First-principles data

copper(I) chloride (CuCl) (space group Pa-3), p-type transport by r2SCAN+SOC (remark: The undoped crystal's own electrons and holes change the coefficient by 10 μV/K or more up to 10¹⁸ per cm³ at 600 K and up to 10¹⁹ at 900 K, and the second set's often at heavier doping and lower temperature too. Those values, of which some even have their sign reversed, hang on the gap, and on giving electrons and holes the same relaxation time. r2SCAN usually makes a gap too narrow. HSE06 gives these bands a gap of 2.13 eV) -> maximum power factor per unit relaxation time (PF/τ) at 300 K 15 ×10¹⁰ W/(m K² s), maximum power factor per unit relaxation time (PF/τ) at 600 K 26 ×10¹⁰ W/(m K² s), maximum power factor per unit relaxation time (PF/τ) at 900 K 28 ×10¹⁰ W/(m K² s)
Ag6SnTe4 (space group Fmm2) by r2SCAN+rVV10 -> rms atomic displacement of silver per Cartesian direction at 0 K 0.054 Å, rms atomic displacement of tin per Cartesian direction at 0 K 0.050 Å, rms atomic displacement of tellurium per Cartesian direction at 0 K 0.045 Å
Hg2CdS3 (space group Cmc21), p-type transport by r2SCAN+SOC (remark: The undoped crystal's own electrons and holes change the coefficient by 10 μV/K or more up to 10¹⁸ per cm³ at 600 K and up to 10¹⁹ at 900 K, and the second set's often at heavier doping and lower temperature too. Those values, of which some even have their sign reversed, hang on the gap, and on giving electrons and holes the same relaxation time. r2SCAN usually makes a gap too narrow. HSE06 gives these bands a gap of 1.02 eV) -> thermoelectric power at 600 K and a carrier density of 1e+18 cm⁻³ 258 μV/K, thermoelectric power at 600 K and a carrier density of 1e+19 cm⁻³ 449 μV/K, thermoelectric power at 600 K and a carrier density of 1e+20 cm⁻³ 265 μV/K, thermoelectric power at 600 K and a carrier density of 1e+21 cm⁻³ 107 μV/K
BaHgO2 (space group R-3m), at 600 K by DFT (r2SCAN) -> wavenumber below which modes carry 50% of the heat in a polycrystal with 100 nm grains 37 cm⁻¹, wavenumber below which modes carry 90% of the heat in a polycrystal with 100 nm grains 112 cm⁻¹